Calculations on In1 Mg1 Pt1 in F-43m with DFT-r2SCAN yield a crystallographic density Dx of 8.79 g cm⁻³, a cohesive energy of 3.94 eV atom⁻¹ and a total density of states (TDOS) at EF of 0.43 per eV per atom.

With DFT-r2SCAN, we obtain for Na1 Ni2 Ti1 in Fm-3m a net magnetization of 0.0 Bohr magnetons per atom.

With DFT-r2SCAN, we obtain for Li3 Pb2 in I4/mmm a net magnetization of 0.0 Bohr magnetons per atom.

Calculations on 2H-copper indium oxide in P6_3/mmc (temperature: 300) with DFT-r2SCAN yield a maximum directional lattice thermal conductivity at room temperature from the Boltzmann transport equation with r2SCAN of 38.78 W m⁻¹ K⁻¹, a smallest principal value of the lattice thermal conductivity tensor at room temperature from the Boltzmann transport equation with r²SCAN of 25.21 W m⁻¹ K⁻¹, a lattice thermal conductivity anisotropy ratio κ_max/κ_min at room temperature (BTE, r2SCAN) of 1.54, an isotopically pure average lattice thermal conductivity at room temperature (r2SCAN, BTE) of 30.49 W m⁻¹ K⁻¹, an average frequency-normalised phonon linewidth at room temperature (Boltzmann transport, r2SCAN) of 1.1 % and a Wigner coherence term as a fraction of the total lattice thermal conductivity at room temperature (r2SCAN, Boltzmann transport) of 1 %.

With DFT-r2SCAN, we obtain for Ba2AlSi3 in P-6m2 an atomic volume of 27 Å3/atom.

Calculations on N2 Sr1 Ti1 in P4/nmm with DFT-r2SCAN yield a crystallographic density Dx of 4.68 g cm⁻³, an energy relative to competing phases of -137 meV per atom and a cohesive energy of 5.62 eV atom⁻¹.

Calculations on Ca1 I4 Pb1 in Pmma with r²SCAN, averaged at 300 K yield an average effective mass of holes of 0.90 m_0.

Calculations on Bi1 Hf1 Hg1 in P4/nmm with DFT-r2SCAN yield a computed band-gap energy of 0.0 eV.